CoSi2 in Fm-3m, randomly placed Zn atoms on Co sites, 2.9 per 100 lattice sites, or 9% of the Co sites
functional: DFT (PBEsol)
typical dNN(Zn–Zn): 3.82 Å
typical distance d(Zn–Co) to the closest Co atom: 3.75 Å
typical distance d(Zn–Si) to the closest Si atom: 2.40 Å
typical dNN(Co–Co): 3.76 Å
typical distance d(Co–Si) to the closest Si atom: 2.27 Å
typical dNN(Si–Si): 2.61 Å